Calculations on wurtzite GaN alloyed with Gd at 16.7% of the cation sites (single-domain (0001) epitaxial film, -2% biaxial strain, alloy modeled by one Ga40Gd8N48 SQS) with r2SCAN+rVV10 (remark: this method missed its lab check) yield a piezoelectric constant d33,f of a clamped film (along its normal) of 2.38 pm/V.
Calculations on an isolated pair of neutral Ni and Mo atoms (lowest electronic state found, head-on collision, by centre-of-mass energy) with scalar-relativistic r2SCAN (remark: not checked against measurements) yield a distance of closest approach (at 1 eV) of 1.724 Å, a distance of closest approach (at 3 eV) of 1.622 Å, a distance of closest approach (at 10 eV) of 1.447 Å, a distance of closest approach (at 30 eV) of 1.249 Å, a distance of closest approach (at 100 eV) of 1.014 Å and a distance of closest approach (at 300 eV) of 0.803 Å.